Simulation summary

ωB97M-V//r²SCAN+rVV10 gives the reaction O-H* + Si(OEt)4 → O-Si(OEt)3* + EtOH (first ligand exchange) on OH-terminated α-cristobalite SiO2(101), 4.9 single SiOH/nm² (surface supercell of 1.63 nm²) (remark: not checked against measurements) an E_ads before reaction (negative = bound) of -1.33 eV, an energy change on going from the separated reactants to the separated products of -0.92 eV, an energy of the separated products relative to the separated reactants, at the best site found of -1.08 eV, a reaction energy from separated reactants to adsorbed products, before desorption of -1.48 eV and a desorption energy of the gaseous product of 0.56 eV.

RPBE//r²SCAN+rVV10 gives the reaction NH3(g) → NH2* + H* (dissociative adsorption) at two neighbouring top atoms (bare Si and bare Si) on otherwise hydrogen-terminated Si(111) surface (surface supercell of 1.15 nm²) (remark: not checked against measurements) an E_ads before reaction (negative = bound) of -1.07 eV and a product energy referenced to the separated reactants of -2.09 eV.